Simulation summary

* NbWRuNi5 (space group Pmm2), -1% biaxial strain in the (001) plane: PBEsol cell volume per atom 12.1 Å^3/atom
* Ni2Al (space group I4/mcm): BLYP DOS within ~0.2 eV of E_F 0.625 states/eV per atom
* Cu4Co8Sn3Si (space group R-3m), at 2 GPa: PET-OMat-S (machine-learned potential) cell volume per atom 12.4 Å^3/atom
* Ni2AuSn (space group F-43m): r²SCAN enthalpy of formation 0.08 eV/atom
* YScN2 (space group C2), -1% biaxial strain parallel to (010): MACE-MPA-0+D3(BJ) (machine-learned potential) cell volume per atom 12.7 Å^3/atom
* MoCo2Pt (space group I4/mmm): PBEsol enthalpy of formation 0.00 eV/atom
* YIn2AlP4 (space group I4/mmm): PET-MAD-S 1.6 (machine-learned potential) bulk modulus 87 GPa
* ScTiNi2 (space group P4/mmm): OFR2 cell volume per atom 14.4 Å^3/atom